Si-terminated C49-TiSi2(021) with Ta in place of one Si atom 0.3 Å below the surface (a < c < b axis convention) was studied in rev-vdW-DF2 (remark: the real surface would probably be partly covered by its own adatoms), where its h_Ta above the clean-surface top atomic plane equals -0.17 Å, its distance of Ta from the ideal lattice position equals 0.48 Å, its Ta–Si nearest-neighbour distance equals 2.67 Å, its Ta–Ti nearest-neighbour distance equals 2.67 Å, its Ta Bader charge equals 0.34 e and its largest shift in a host atom's position equals 0.31 Å.